DFT results

According to PBEsol, GaAl3Sb2As2 (Pm) has a softest optical mode frequency at q = 0 (negative if unstable) of 47.58 cm-1.
At the PBEsol level, In2AlN3 (P3m1) shows a ρ_calc of 6.003 g/cm^3, an avg. NN distance r_NN of 2.017 Å, an a-axis length of 3.377 Å, a unit-cell parameter c of 8.366 Å and a mean N-site bond distance (CN = 4) of 2.079 Å.
According to r²SCAN, CoTe2 (P63/mmc) (remark: doubtful: it includes the strain energy of another functional's geometry) has a total-energy difference E − E_Pnnm of 123.7 meV atom⁻¹.
At the PW91 level, In2NSe (R-3m) (on the lattice of In2NTe) shows a density of electronic states g(E) within roughly 0.2 eV on either side of the Fermi level of 0.296 states/eV per atom and an average v_F of 8.242 10⁵ m/s.
According to LDA, CuPt-ordered InAs0.5Sb0.5 ((11-20) plane strained biaxially by -0.8%) has a strain energy E_s of 1.198 meV atom⁻¹ and a mean in-plane stress σ_∥ (positive = tensile) of -0.790 GPa.
According to GW (G0W0 from PBE), α-LiAlO2 (R-3m) has a computed E_g^dir of 9.364 eV.
At the WC level, Mo (Fm-3m) (remark: doubtful: it includes the strain energy of another functional's geometry) shows an E − E_bcc of 435.1 meV atom⁻¹.
According to PBEsol, α-NaH2N (Fddd) (under uniaxial strain of +4.5% in the [001] direction, other dimensions fixed) has an avg. NN distance r_NN of 1.382 Å, a minimum first-shell coordination distance d_min of N of 1.035 Å and a distance from nitrogen to the furthest atom in its first coordination sphere of 1.035 Å.
According to HSE06@PBE, 2H-MoTe2 (+3.6% [1-100] uniaxial strain) has a computed electronic band gap of 1.00 eV. Measurements on unstrained MoTe2 (2H, P63/mmc) find a band gap of 1.0 eV (bulk, indirect).
At the LDA level, Cd2AsI (R3m) (remark: doubtful) shows a G_VRH of 7.55 GPa, a Hill-averaged Young's modulus of 20.99 GPa, a c11 of 65.11 GPa, a c12 of 46.83 GPa, a c13 of 11.57 GPa and a c33 of 39.85 GPa.
At the PBE level, Cs2NaCoF6 (R-3m) (+0.5% biaxial strain in the (0001) plane) shows a magnetic moment per atom of 0.21 μB per atom.
According to r²SCAN, HfZr2NbO8 (Cm) has a mean Nb-site bond distance (CN = 6) of 2.051 Å.
According to GFN1-xTB (tight binding), TaTi4C5 (R-3m) ((0001) plane strained biaxially by -1.5%) has an atomic volume of 9.2 Å^3/atom.
At the PBE level, cubic BaTiO3 (Pm-3m) ((110) plane strained biaxially by +1.6%) shows a computed electronic band gap of 1.69 eV. In experiments on unstrained BaTiO3 (Pm-3m), the band gap is 3.41 eV (thermal gap from high-temperature equilibrium conductivity (above 600 C), conductivity minimum vs PO2).
According to PBE, MgCdCo2O4 (Pm) has a largest single-site spin moment (m_max) of 2.607 μB.
According to PBEsol, Co2NiSi6 (P-3m1) has an a-axis length of 3.759 Å, a unit-cell parameter c of 9.266 Å, a ρ_calc of 5.054 g/cm^3, an avg. NN distance r_NN of 2.285 Å, a minimum first-shell coordination distance d_min of Ni of 2.318 Å and a distance from nickel to the furthest atom in its first coordination sphere of 2.359 Å.